DFT results

r2SCAN+U gives SrYCr2O8 [F222] a magnetization M of 0.1 μB per atom.
r2SCAN predicts that Cl$_3$Cu$_3$GdH$_6$O$_6$ [P$\bar{3}$m1] has a ∂E$_g$/∂p of 13.7 meV/GPa, a theoretical slope of E$_g$ versus the natural logarithm of volume of -0.88 eV, a theoretical derivative of the smallest direct gap with respect to ln V of -0.88 eV, a logarithmic volume derivative of the magnetic moment of 0.01 and a bulk modulus −V(∂P/∂V) of 64.3 GPa.
r2SCAN gives TaWSi4 [C2/m] a mean Bader charge on tantalum atoms of 0.94 e, a mean Bader charge on tungsten atoms of 0.14 e and a mean Bader charge on silicon atoms of -0.27 e.
r2SCAN predicts that CaNi₃AgB [P6/mmm, no. 191] has a 3d-projected electron count per Ni site in the occupied bands of 8.9, a centre of gravity of the occupied Ni 3d states with respect to the Fermi energy of -1.93 eV, a 4d-projected electron count per Ag site in the occupied bands of 9.8, a centre of gravity of the occupied Ag 4d states with respect to the Fermi energy of -5.17 eV, a 2p-projected electron count per B site in the occupied bands of 2.8 and a centre of gravity of the occupied B 2p states with respect to the Fermi energy of -4.34 eV.